a fit to the RPA's screening (on r2SCAN's bands) run on LiH in Fm-3m finished: inverse screening radius = 1.17 Å⁻¹
a fit to the RPA's screening (on r2SCAN's bands) run on orthorhombic AlYGeO5 in Pbam, orthorhombic finished: inverse screening radius = 1.47 Å⁻¹
a fit to the RPA's screening (on r2SCAN's bands) run on rhombohedral lead scandium antimonate (Pb2ScSbO6) in R3, rhombohedral finished: inverse screening radius = 1.39 Å⁻¹